crystal & symmetry & system & theory & result \\
\hline
hexagonal MnCo3 & P63/mmc & under biaxial strain of -2% in the (0001) plane & MACE-MPA-0 (machine-learned potential) & mean atomic volume 10.7 Å^3/atom \\
tetragonal NaBaOH & P4/nmm & - & DFT (r2SCAN) & mean atomic volume 17.1 Å^3/atom \\
orthorhombic Nb6Cr5Ni & Immm & -3.6% strain applied along the [001] axis & MACE-MPA-0 (machine-learned potential) & mean atomic volume 14.9 Å^3/atom \\
HfRuSi & P-62m & - & SCAN & electronic DOS in a window of about ±0.2 eV centered on the Fermi energy 0.396 states/eV per atom \\